Q: What does PBE+U give for Ca5Mn4O12 in P-62m?
A: The volume per atom is 11.5 Å³ per atom.

Task: estimate the WC result for Fe5Co3 in Im-3m.
Answer: net spin moment 2.25 Bohr magnetons per atom

Task: estimate the DFT-PBE result for GaAlAsSb in Cm.
Answer: E_f -0.26 eV atom⁻¹

Task: estimate the PET-OMat-S (machine-learned potential) result for ZrSiC2 in P63mc.
Answer: volume per atom 13.6 Å³ per atom